Relaxed structures from a DFT study of C on P's site at the P core of the 30° Shockley partial in GaP (F-43m)

They can include metastable forms and reference structures, such as a clean host or a free molecule. Learned potentials proposed many of the starting structures, and made any amorphous part.

The defect in the dipole's cell (CGa288P287, charge -1), relaxed in r2SCAN:
576
Lattice="20.6184 -18.908 0.9328 19.5518 18.908 -0.8187 0 0 15.4207" pbc="T T T"
P 12.012 9.039 -0.344
Ga 27.616 9.848 -0.274
P 16.532 5.898 -0.175
Ga 25.439 6.68 -0.196
P 18.747 9.042 -0.156
P 25.41 9.036 -0.199
Ga 14.257 9.821 -0.224
P 14.288 12.188 -0.198
P 21.067 2.743 -0.067
Ga 16.589 3.54 -0.112
Ga 23.285 3.533 -0.092
P 23.222 5.891 -0.145
Ga 18.765 6.682 -0.143
Ga 20.976 9.837 -0.149
P 20.992 12.2 -0.115
Ga 16.532 12.971 -0.125
Ga 23.217 13.02 -0.141
P 23.274 15.382 -0.067
Ga 14.602 0.394 0.05
Ga 21.176 0.384 0.044
P 16.599 15.331 -0.042
Ga 18.846 16.132 -0.017
P 12.445 -0.442 0.137
Ga 25.828 -2.747 0.229
Ga 12.475 -2.807 0.276
P 28.169 -6.672 0.388
P 30.428 -3.448 0.388
Ga 10.309 -6.048 0.451
Ga 30.409 -5.836 0.48
P 10.331 -3.739 0.454
P 8.062 -6.72 0.574
Ga 5.871 -2.441 0.724
Ga 32.699 -2.701 0.826
C 5.93 -0.402 0.821
Ga 4.078 0.307 0.917
P 39.658 -0.409 1.059
Ga 37.457 0.394 1.118
P 32.874 -0.354 1.229
P 4.103 2.719 1.157
Ga 6.332 3.559 1.23
P 6.388 5.917 1.323
Ga 33.168 3.604 1.441
P 33.201 5.954 1.476
Ga 8.638 6.66 1.5
P 9.179 -0.599 1.596
P 10.973 2.692 1.621
P 30.954 2.889 1.608
Ga 28.757 6.739 1.61
P 28.739 9.085 1.631
Ga 10.893 9.859 1.558
Ga 13.197 3.526 1.731
P 13.155 5.889 1.657
P 26.558 5.906 1.723
Ga 15.394 6.676 1.738
P 15.385 9.039 1.716
Ga 24.301 9.828 1.735
P 17.719 2.747 1.839
P 24.405 2.749 1.839
Ga 19.943 3.532 1.849
Ga 26.614 3.543 1.776
P 19.883 5.891 1.792
Ga 22.107 6.678 1.783
P 22.081 9.037 1.773
Ga 17.622 9.823 1.769
P 17.642 12.184 1.803
P 24.296 12.184 1.765
Ga 19.875 12.977 1.82
P 28.89 -0.39 1.882
Ga 24.534 0.389 1.936
P 19.93 15.335 1.903
Ga 22.161 16.144 1.875
P 15.639 -0.4 2.029
P 22.321 -0.404 1.972
Ga 11.267 0.368 1.991
Ga 17.851 0.391 1.988
P 18.02 -16.144 2.12
Ga 20.247 -15.352 2.089
P 20.232 -3.545 2.106
Ga 15.769 -2.759 2.131
Ga 22.456 -2.761 2.109
P 20.302 -12.988 2.165
Ga 15.866 -12.183 2.221
Ga 22.537 -12.209 2.176
P 15.868 -9.826 2.245
P 22.553 -9.842 2.203
Ga 24.788 -9.057 2.246
Ga 18.09 -9.046 2.203
P 18.066 -6.687 2.187
P 24.779 -6.692 2.22
Ga 20.29 -5.905 2.172
P 13.565 -3.56 2.219
P 26.974 -3.536 2.198
Ga 29.207 -2.709 2.239
Ga 30.945 0.63 2.24
Ga 13.607 -5.919 2.262
Ga 27.015 -5.899 2.289
Ga 9.173 -2.875 2.308
P 29.281 -9.865 2.391
Ga 11.416 -9.069 2.371
P 11.4 -6.721 2.398
P 31.535 -6.667 2.443
Ga 7.018 0.276 2.399
Ga 6.942 -5.901 2.496
P 6.943 -3.545 2.531
Ga 33.788 -5.911 2.652
P 33.844 -3.548 2.735
Ga 36.112 -2.777 2.826
P 2.801 -0.402 2.812
Ga 0.595 0.395 2.892
P 36.347 -0.418 3.026
Ga 34.154 0.362 3.126
P 7.463 2.625 3.107
P 34.253 2.754 3.325
Ga 32.097 6.724 3.424
Ga 9.725 3.407 3.46
Ga 29.887 3.7 3.547
P 9.761 5.812 3.456
P 29.857 6.024 3.538
P 12.011 9.035 3.511
Ga 11.998 6.65 3.559
Ga 14.254 9.824 3.632
Ga 27.626 9.859 3.571
P 14.342 2.74 3.699
P 27.727 2.76 3.696
Ga 16.579 3.527 3.747
P 16.524 5.888 3.68
P 23.228 5.894 3.708
Ga 18.757 6.672 3.712
Ga 25.446 6.69 3.655
P 18.74 9.033 3.698
P 25.415 9.047 3.652
Ga 20.969 9.822 3.705
P 14.28 12.193 3.659
P 20.98 12.181 3.738
Ga 16.524 12.972 3.733
Ga 23.205 12.977 3.711
Ga 27.803 0.376 3.825
P 21.072 2.745 3.785
Ga 23.287 3.534 3.76
P 16.582 15.333 3.822
P 23.256 15.334 3.78
Ga 18.825 16.133 3.839
P 18.998 -0.402 3.908
P 25.605 -0.404 3.903
Ga 14.459 0.389 3.927
Ga 21.205 0.387 3.89
P 21.349 -16.144 4.007
Ga 23.598 -15.372 4.005
Ga 19.111 -2.76 4.025
P 12.218 -0.418 4.033
Ga 16.911 -15.351 4.064
P 16.965 -12.985 4.133
P 23.65 -13 4.102
Ga 19.189 -12.2 4.099
P 19.201 -9.836 4.128
Ga 21.43 -9.054 4.126
P 21.411 -6.692 4.108
Ga 16.951 -5.907 4.116
Ga 23.643 -5.91 4.133
P 23.587 -3.55 4.06
P 16.898 -3.548 4.055
Ga 12.432 -2.77 4.135
Ga 25.817 -2.755 4.092
Ga 25.885 -12.202 4.171
P 25.916 -9.833 4.189
Ga 14.758 -9.05 4.184
P 14.736 -6.696 4.174
P 28.173 -6.668 4.242
P 30.443 -3.444 4.238
P 12.545 -9.842 4.267
Ga 28.16 -9.048 4.292
Ga 10.254 -5.893 4.313
Ga 30.414 -5.833 4.333
P 10.216 -3.506 4.322
P 8.048 -6.692 4.412
Ga 5.935 -2.778 4.536
P 6.177 -0.419 4.585
Ga 32.735 -2.732 4.668
Ga 3.938 0.373 4.744
Ga 31.013 0.627 4.723
P 39.611 -0.406 4.912
Ga 37.405 0.395 4.993
P 4.088 2.742 5.004
Ga 6.349 3.502 5.027
P 33.064 -0.411 5.073
P 6.392 5.88 5.158
Ga 33.189 3.61 5.276
P 33.209 5.958 5.333
Ga 8.637 6.651 5.342
P 30.99 2.874 5.425
Ga 10.892 9.858 5.411
P 10.929 2.666 5.494
P 13.144 5.871 5.516
Ga 28.751 6.748 5.488
P 28.736 9.093 5.49
Ga 13.177 3.5 5.593
Ga 26.606 3.548 5.612
P 19.884 5.888 5.645
P 26.554 5.91 5.577
Ga 15.386 6.665 5.592
Ga 22.108 6.672 5.636
P 15.38 9.03 5.57
P 22.078 9.029 5.628
Ga 17.618 9.815 5.623
Ga 24.299 9.812 5.592
P 24.289 12.166 5.627
P 29.066 -0.339 5.727
P 17.724 2.746 5.691
P 24.397 2.749 5.695
Ga 19.947 3.53 5.702
P 17.639 12.177 5.655
Ga 19.871 12.969 5.672
P 19.926 15.329 5.748
Ga 22.155 16.132 5.722
P 15.664 -0.405 5.827
P 22.298 -0.406 5.843
Ga 17.869 0.39 5.81
Ga 24.502 0.389 5.816
Ga 20.237 -15.35 5.942
P 18.007 -16.143 5.977
P 20.297 -12.986 6.019
Ga 22.531 -12.203 6.026
P 18.065 -6.686 6.047
Ga 20.289 -5.906 6.03
P 13.572 -3.566 6.042
P 20.228 -3.546 5.968
Ga 15.775 -2.763 5.971
Ga 22.451 -2.763 5.968
Ga 11.165 0.361 6.043
Ga 15.871 -12.18 6.075
P 15.869 -9.824 6.105
P 22.553 -9.837 6.056
Ga 18.09 -9.045 6.061
Ga 24.789 -9.049 6.104
P 24.786 -6.683 6.076
Ga 13.612 -5.924 6.102
Ga 27.025 -5.886 6.143
P 26.996 -3.518 6.05
Ga 29.236 -2.677 6.087
P 29.28 -9.872 6.243
Ga 11.416 -9.074 6.193
P 11.403 -6.727 6.188
P 31.531 -6.667 6.299
Ga 6.949 -5.961 6.378
Ga 9.154 -2.887 6.374
Ga 33.783 -5.909 6.516
P 6.945 -3.617 6.459
P 33.83 -3.544 6.613
Ga 36.094 -2.766 6.692
P 2.766 -0.406 6.652
Ga 0.567 0.397 6.723
Ga 7.075 0.403 6.654
P 36.283 -0.402 6.918
Ga 34.07 0.42 7.045
P 7.456 2.733 7.002
P 9.149 -0.597 7.061
P 34.241 2.786 7.191
Ga 9.747 3.456 7.34
P 9.762 5.842 7.313
Ga 32.089 6.73 7.278
Ga 29.893 3.6 7.383
P 29.87 5.96 7.385
Ga 12.003 6.663 7.415
P 12.013 9.043 7.365
Ga 27.619 9.838 7.436
P 27.709 2.777 7.542
P 16.53 5.895 7.535
Ga 25.439 6.676 7.514
P 25.41 9.032 7.511
Ga 14.258 9.822 7.486
P 14.286 12.189 7.512
Ga 27.88 0.423 7.619
P 14.365 2.74 7.552
P 21.067 2.742 7.643
Ga 16.59 3.538 7.598
Ga 23.284 3.531 7.619
P 23.221 5.889 7.566
Ga 18.761 6.675 7.567
P 18.738 9.033 7.554
Ga 20.967 9.817 7.56
P 20.97 12.176 7.594
Ga 16.529 12.97 7.585
Ga 23.192 12.961 7.568
P 23.213 15.318 7.64
P 25.665 -0.392 7.73
P 16.594 15.331 7.668
Ga 18.837 16.132 7.694
P 12.466 -0.443 7.849
P 18.96 -0.401 7.773
Ga 14.619 0.395 7.762
Ga 21.175 0.384 7.755
P 21.344 -16.143 7.857
Ga 23.585 -15.352 7.862
Ga 16.91 -15.347 7.925
P 16.881 -3.544 7.914
P 23.596 -3.544 7.913
Ga 19.098 -2.758 7.882
Ga 25.828 -2.746 7.94
P 16.965 -12.983 7.99
P 23.646 -12.989 7.953
Ga 19.19 -12.199 7.956
Ga 25.893 -12.223 8.014
P 19.204 -9.835 7.983
P 25.918 -9.848 8.04
Ga 21.433 -9.053 7.982
Ga 14.747 -9.048 8.041
P 14.72 -6.689 8.033
P 21.417 -6.69 7.963
Ga 16.94 -5.904 7.973
Ga 23.649 -5.906 7.988
Ga 12.488 -2.809 7.987
P 12.524 -9.822 8.123
Ga 28.159 -9.055 8.145
P 28.169 -6.673 8.098
P 30.429 -3.448 8.098
Ga 10.313 -6.057 8.161
Ga 30.409 -5.837 8.19
P 10.342 -3.743 8.166
P 8.066 -6.731 8.283
Ga 5.864 -2.785 8.404
Ga 32.7 -2.701 8.537
P 5.915 -0.408 8.535
Ga 3.763 0.416 8.638
P 39.646 -0.408 8.771
Ga 37.446 0.393 8.828
P 32.88 -0.354 8.939
P 4.06 2.767 8.866
Ga 6.331 3.529 8.929
P 6.385 5.895 9.03
Ga 33.169 3.603 9.151
P 33.202 5.953 9.187
Ga 8.637 6.656 9.209
P 9.205 -0.602 9.329
P 10.979 2.694 9.332
P 30.955 2.89 9.318
Ga 28.756 6.74 9.324
P 28.738 9.087 9.348
Ga 10.893 9.858 9.268
Ga 13.204 3.527 9.441
P 13.157 5.89 9.367
P 26.558 5.906 9.435
Ga 15.396 6.676 9.448
P 15.384 9.039 9.427
Ga 24.3 9.817 9.448
P 24.404 2.749 9.55
Ga 26.614 3.543 9.487
P 19.882 5.889 9.503
Ga 22.106 6.673 9.494
P 22.079 9.031 9.484
Ga 17.621 9.821 9.48
P 17.638 12.182 9.515
P 24.295 12.171 9.478
Ga 19.87 12.97 9.534
P 28.892 -0.389 9.592
Ga 24.533 0.389 9.647
P 17.718 2.746 9.55
Ga 19.943 3.53 9.56
P 19.921 15.33 9.614
Ga 22.15 16.128 9.598
P 15.643 -0.4 9.744
P 22.32 -0.403 9.683
Ga 11.296 0.369 9.704
Ga 17.854 0.391 9.701
P 18.015 -16.144 9.831
Ga 20.24 -15.349 9.8
P 20.232 -3.546 9.818
Ga 15.772 -2.759 9.843
Ga 22.456 -2.761 9.82
P 20.3 -12.987 9.875
Ga 15.867 -12.184 9.932
Ga 22.533 -12.204 9.887
P 22.552 -9.84 9.914
Ga 18.09 -9.047 9.913
P 18.066 -6.687 9.897
P 24.78 -6.696 9.931
Ga 20.291 -5.906 9.882
P 13.568 -3.56 9.933
P 26.974 -3.537 9.908
Ga 29.207 -2.709 9.949
Ga 30.947 0.63 9.949
P 15.868 -9.827 9.955
Ga 24.79 -9.062 9.958
Ga 13.608 -5.919 9.974
Ga 27.016 -5.9 9.999
Ga 9.186 -2.89 10.02
P 29.279 -9.868 10.101
Ga 11.416 -9.071 10.083
P 11.4 -6.722 10.111
P 31.534 -6.668 10.153
Ga 6.956 -5.949 10.228
P 6.97 -3.601 10.282
Ga 33.788 -5.911 10.363
P 33.843 -3.548 10.446
Ga 7.201 0.379 10.382
Ga 36.111 -2.777 10.539
P 2.737 -0.413 10.569
Ga 0.543 0.397 10.629
P 36.351 -0.418 10.745
Ga 34.157 0.362 10.84
P 7.494 2.703 10.852
P 34.253 2.754 11.037
Ga 32.098 6.723 11.135
Ga 9.771 3.438 11.188
P 9.771 5.831 11.169
P 12.014 9.042 11.223
Ga 29.887 3.699 11.258
P 29.857 6.024 11.25
Ga 12.007 6.661 11.271
Ga 14.257 9.827 11.344
Ga 27.626 9.859 11.296
P 14.342 2.741 11.413
P 27.727 2.76 11.407
P 16.524 5.888 11.392
P 23.228 5.895 11.42
Ga 18.758 6.673 11.423
Ga 25.446 6.69 11.368
P 18.74 9.033 11.409
P 25.415 9.048 11.367
Ga 20.969 9.822 11.416
P 14.281 12.196 11.371
P 20.981 12.181 11.449
Ga 16.526 12.973 11.446
Ga 23.207 12.976 11.423
Ga 27.804 0.376 11.535
P 21.072 2.746 11.496
Ga 16.579 3.528 11.459
Ga 23.287 3.534 11.472
P 16.584 15.334 11.535
P 23.259 15.332 11.493
P 18.999 -0.402 11.621
P 25.606 -0.404 11.613
Ga 14.46 0.39 11.643
Ga 21.206 0.388 11.601
Ga 18.827 16.133 11.558
P 21.338 -16.142 11.721
Ga 23.579 -15.35 11.738
Ga 19.111 -2.76 11.736
Ga 16.911 -15.351 11.778
P 16.965 -12.985 11.844
P 23.644 -12.987 11.818
Ga 19.189 -12.2 11.813
P 19.201 -9.836 11.839
Ga 21.431 -9.056 11.839
P 21.412 -6.693 11.819
Ga 16.951 -5.907 11.827
Ga 23.644 -5.911 11.842
P 23.587 -3.551 11.77
P 16.898 -3.549 11.767
Ga 12.431 -2.769 11.848
Ga 25.818 -2.756 11.802
P 12.217 -0.416 11.754
Ga 25.89 -12.217 11.888
P 25.918 -9.844 11.9
Ga 14.758 -9.05 11.895
P 14.736 -6.696 11.886
P 30.443 -3.445 11.949
P 12.545 -9.842 11.978
Ga 28.16 -9.051 12.004
P 28.172 -6.67 11.953
Ga 10.254 -5.893 12.027
Ga 30.414 -5.835 12.044
P 10.216 -3.507 12.04
P 8.049 -6.693 12.155
Ga 5.937 -2.779 12.267
Ga 32.735 -2.733 12.38
P 6.183 -0.425 12.408
Ga 31.014 0.627 12.432
Ga 3.944 0.375 12.465
P 39.61 -0.407 12.659
Ga 37.405 0.394 12.72
P 4.09 2.744 12.711
P 33.064 -0.411 12.785
Ga 6.354 3.491 12.8
P 6.397 5.873 12.882
Ga 33.189 3.609 12.987
P 33.209 5.958 13.043
P 30.99 2.873 13.135
Ga 8.639 6.651 13.062
Ga 10.892 9.858 13.124
P 10.928 2.672 13.216
P 13.145 5.873 13.228
Ga 28.752 6.746 13.201
P 28.738 9.09 13.208
Ga 13.177 3.503 13.308
Ga 26.606 3.547 13.323
P 26.554 5.909 13.289
Ga 15.388 6.667 13.304
Ga 22.109 6.677 13.347
P 15.383 9.033 13.281
P 22.081 9.035 13.34
Ga 17.621 9.819 13.335
Ga 24.3 9.825 13.306
P 24.292 12.18 13.343
P 29.067 -0.34 13.437
P 17.724 2.747 13.402
P 24.398 2.749 13.406
Ga 19.947 3.532 13.413
P 19.885 5.891 13.357
P 17.645 12.18 13.367
Ga 19.878 12.975 13.386
Ga 22.171 16.145 13.445
P 15.662 -0.405 13.541
Ga 17.867 0.391 13.522
Ga 24.503 0.389 13.527
P 19.939 15.334 13.459
P 22.299 -0.406 13.554
P 18.007 -16.143 13.692
Ga 20.237 -15.351 13.664
P 20.298 -12.987 13.733
Ga 20.289 -5.906 13.741
P 20.229 -3.547 13.679
Ga 15.772 -2.763 13.683
Ga 22.452 -2.763 13.678
Ga 15.872 -12.18 13.787
Ga 22.532 -12.205 13.751
P 15.87 -9.824 13.815
P 22.554 -9.838 13.771
Ga 24.79 -9.051 13.814
Ga 18.091 -9.045 13.772
P 18.065 -6.686 13.758
P 24.786 -6.684 13.785
Ga 13.612 -5.923 13.813
P 13.569 -3.565 13.755
P 26.996 -3.519 13.76
Ga 29.236 -2.677 13.797
Ga 11.13 0.36 13.755
Ga 11.417 -9.073 13.905
P 11.403 -6.726 13.901
Ga 27.025 -5.887 13.853
P 29.28 -9.872 13.955
P 31.531 -6.667 14.01
Ga 6.938 -5.908 14.112
Ga 9.135 -2.876 14.085
Ga 33.783 -5.909 14.228
P 6.917 -3.559 14.224
P 33.831 -3.545 14.325
Ga 36.095 -2.766 14.405
P 2.829 -0.404 14.397
Ga 0.621 0.394 14.457
P 36.278 -0.402 14.637
Ga 6.919 0.296 14.635
P 9.109 -0.591 14.769
Ga 34.068 0.421 14.759
P 7.432 2.675 14.757
P 34.241 2.786 14.902
P 9.756 5.83 15.028
Ga 32.089 6.73 14.989
Ga 9.716 3.435 15.06
Ga 29.894 3.597 15.093
P 29.872 5.956 15.096
Ga 11.997 6.657 15.126
Ga 27.88 0.422 15.329
P 14.364 2.741 15.265
P 27.709 2.776 15.252
P 25.666 -0.392 15.44
P 18.961 -0.4 15.483
P 21.357 -16.145 15.571
Ga 23.608 -15.378 15.598
Ga 16.911 -15.347 15.639
P 16.881 -3.544 15.624
P 23.597 -3.544 15.622
Ga 19.098 -2.758 15.592
P 16.965 -12.982 15.701
P 23.653 -13.005 15.67
Ga 19.19 -12.199 15.669
Ga 25.892 -12.216 15.73
P 19.204 -9.835 15.694
P 25.917 -9.843 15.75
Ga 21.433 -9.053 15.694
P 14.721 -6.689 15.743
P 21.417 -6.69 15.674
Ga 16.94 -5.904 15.683
Ga 23.648 -5.906 15.697
P 12.526 -9.822 15.833
Ga 14.747 -9.047 15.751
Ga 28.159 -9.053 15.857
